Computed values

r²SCAN run on NiPtAs2 (P-3m1) finished: lowest optical phonon at the zone centre (negative if imaginary) = 59.19 cm⁻¹
MACE-MPA-0 (machine-learned potential) run on Pb2GeSe2Te (P3m1), on the lattice of Pb2SnSe2Te finished: lowest optical phonon at the zone centre (negative if imaginary) = 34.43 cm⁻¹
PET-MAD-S 1.6 (machine-learned potential) run on Sr3SSe2 (P-3m1) finished: lowest optical phonon at the zone centre (negative if imaginary) = 78.75 cm⁻¹
r²SCAN+D3(BJ) run on γ-trisilicon tetranitride (Fd-3m), applied [001]–[110] shear of +1.8% finished: lowest optical phonon at the zone centre (negative if imaginary) = 319.5 cm⁻¹, mean electronic relative permittivity = 4.882, long-wavelength refractive index (mean over directions) = 2.209 [measured: unstrained Si3N4 (amorphous): electronic permittivity 3.8, refractive index 2 (transparent range)]
r²SCAN+D3(BJ) run on HfZrTiS6 (P3m1), +1.5% uniaxial deformation along [11-20] finished: lowest optical phonon at the zone centre (negative if imaginary) = 20.41 cm⁻¹
GGA-PBEsol run on HfSc3Ni2 (Fmm2) finished: lowest optical phonon at the zone centre (negative if imaginary) = 75.12 cm⁻¹
GGA-PBEsol run on YAl2 (P6/mmm), -1% biaxial strain in the (0001) plane finished: lowest optical phonon at the zone centre (negative if imaginary) = 150.3 cm⁻¹
r²SCAN run on NbRu2Pt (P4/mmm), applied [100]–[001] shear of +1.12% finished: lowest optical phonon at the zone centre (negative if imaginary) = 123.6 cm⁻¹
r²SCAN run on CaAg2Zn2 (I4/mmm) finished: lowest optical phonon at the zone centre (negative if imaginary) = 84.92 cm⁻¹
GGA-PBEsol run on lithium gallium ditelluride (LiGaTe2) (I4/mcm) finished: lowest optical phonon at the zone centre (negative if imaginary) = -81.96 cm⁻¹
HSE run on Y2CrN (R-3m), (0001) biaxial strain, ε_∥ = +3%, ε_⊥ = 0 finished: lowest optical phonon at the zone centre (negative if imaginary) = 68.54 cm⁻¹
HSE run on WRh (Pmma), (010)-plane biaxial strain: +2.4% finished: lowest optical phonon at the zone centre (negative if imaginary) = 50.88 cm⁻¹
r²SCAN run on CdIn2SiO6 (R-3) finished: lowest optical phonon at the zone centre (negative if imaginary) = 101.3 cm⁻¹, mean electronic relative permittivity = 4.281, long-wavelength refractive index (mean over directions) = 2.069
r²SCAN run on Cs3Au2I (Immm), -2% uniaxial deformation along [001] finished: lowest optical phonon at the zone centre (negative if imaginary) = 24.76 cm⁻¹
Stillinger-Weber (force field) run on CdZn2HgSeTe3 (Cm) finished: lowest optical phonon at the zone centre (negative if imaginary) = 62.59 cm⁻¹
rVV10 run on 2H-niobium(IV) sulfide (P6_3/mmc), ε = +3% along [11-20], all other strain components zero finished: lowest optical phonon at the zone centre (negative if imaginary) = 30.56 cm⁻¹
r²SCAN run on tialite (dialuminium titanium pentaoxide), ε = +2.4% along [010], all other strain components zero finished: lowest optical phonon at the zone centre (negative if imaginary) = 150.7 cm⁻¹, mean electronic relative permittivity = 3.867, long-wavelength refractive index (mean over directions) = 1.966 [measured: unstrained Al2TiO5 (Cmcm): refractive index 2.025 (at 589 nm, least principal value)]
GGA-PBEsol run on In2Ga3As4Sb (R3m) finished: lowest optical phonon at the zone centre (negative if imaginary) = 27.60 cm⁻¹
MACE-MPA-0 (machine-learned potential) run on Pt4CuAl3 (P4/mmm) finished: lowest optical phonon at the zone centre (negative if imaginary) = 51.13 cm⁻¹
GGA-PBEsol run on K3RbGe2As4 (Cm) finished: lowest optical phonon at the zone centre (negative if imaginary) = 56.31 cm⁻¹
r²SCAN run on Ag10InSn (C2/m), (001)-plane biaxial strain: +1.5% finished: lowest optical phonon at the zone centre (negative if imaginary) = 39.03 cm⁻¹
r²SCAN run on HfCoNiSi3 (R3m), +1% biaxial strain in the (0001) plane, other dimensions held finished: lowest optical phonon at the zone centre (negative if imaginary) = 108.5 cm⁻¹
HSE run on CaLaAuGa (F-43m) finished: lowest optical phonon at the zone centre (negative if imaginary) = 57.57 cm⁻¹
rVV10 run on TiW2O8 (C2/m) finished: lowest optical phonon at the zone centre (negative if imaginary) = 54.88 cm⁻¹